First-principles data

| compound | space group | case | functional | remark | highest power factor over relaxation time (300 K) [×10¹⁰ W/(m K² s)] | highest power factor over relaxation time (600 K) [×10¹⁰ W/(m K² s)] | highest power factor over relaxation time (900 K) [×10¹⁰ W/(m K² s)] |
|---|---|---|---|---|---|---|---|
| Ca₃Si₂O₇ | Ima2, No. 46 | hole carriers | HSE06+SOC | The holes are so heavy that they may hop rather than move in bands, which the calculation assumes | 4.8 | 6.6 | 7.4 |
| KAu(SO4)2 | C2/c | electrons | r2SCAN+SOC | The electrons are so heavy that they may hop rather than move in bands, which the calculation assumes | 12 | 14 | 14 |